DFT results

zirconium disilicide (ZrSi2) in Cmcm, #63, Ar at a vacancy trap on the Si sublattice, lowest in energy of the symmetry-distinct Si sites, Ar coordination: 12 Si + 4 Zr by RPBE on rescaled r²SCAN geometries (remark: not checked against measurements; includes the vacancy's move to another kind of site) => binding energy of interstitial argon to the vacancy excluding ZPE (positive for attraction) 3.58 eV, Ar–vacancy binding energy (relative to interstitial Ar, positive for attraction, with r2SCAN ZPE correction) 3.59 eV
Ni3Si in Pm-3m, Ar trapped at a vacancy of Si, Ar next to 12 Ni by r²SCAN+rVV10 on rescaled r²SCAN geometries (remark: not checked against measurements; the lowest interstitial has a host atom off its site, which may take a high barrier to reach; in the undisturbed crystal it would dissolve less, bind to vacancies more strongly and perhaps move faster; the small cell strains the interstitial, raising its energy) => binding energy of interstitial argon to the vacancy excluding ZPE (positive for attraction) 6.80 eV, Ar–vacancy binding energy (relative to interstitial Ar, positive for attraction, with r2SCAN ZPE correction) 6.81 eV
titanium monosilicide (TiSi) in Pnma, #62, Ar at a vacancy trap on the Ti sublattice, Ar coordination: 7 Si + 4 Ti by RPBE on rescaled r²SCAN geometries (remark: not checked against measurements; the small cell strains the interstitial, raising its energy) => binding energy of interstitial argon to the vacancy excluding ZPE (positive for attraction) 4.27 eV, Ar–vacancy binding energy (relative to interstitial Ar, positive for attraction, with r2SCAN ZPE correction) 4.28 eV